First-principles data

Task: estimate the r2SCAN+rVV10 result for rhombohedral HgThSe$_{2}$ (No. 166).
Answer: shear modulus of elasticity 11 GPa and Young's modulus (Y) 28 GPa

Q: What does r2SCAN+rVV10 give for monoclinic Tl$_{2}$Ag$_{2}$SnTe$_{4}$ (No. 13)?
A: The shear modulus of elasticity is 8 GPa and the Young's modulus (Y) is 23 GPa.

Q: What does r2SCAN give for cubic VOs (No. 221)?
A: The shear modulus of elasticity is 142 GPa and the Young's modulus (Y) is 367 GPa.

Q: What does PBE give for trigonal TiVS$_{2}$ (No. 164)?
A: The shear modulus of elasticity is 102 GPa and the Young's modulus (Y) is 238 GPa.

Q: What does r2SCAN+rVV10 give for BaLaTl2 (Fm-3m)?
A: The shear modulus of elasticity is 16 GPa and the Young's modulus (Y) is 43 GPa.

Task: estimate the r2SCAN result for orthorhombic Zr$_{3}$Cu$_{4}$Si$_{4}$ (No. 71).
Answer: shear modulus of elasticity 92.5 GPa and Young's modulus (Y) 232 GPa

Q: What does PBE give for hexagonal MoIr$_{2}$Zn (No. 187) (spin-unpolarized)?
A: The shear modulus of elasticity is 126 GPa and the Young's modulus (Y) is 322 GPa.

Task: estimate the PBE result for hexagonal ErIrSn (No. 189).
Answer: shear modulus of elasticity 45 GPa and Young's modulus (Y) 121 GPa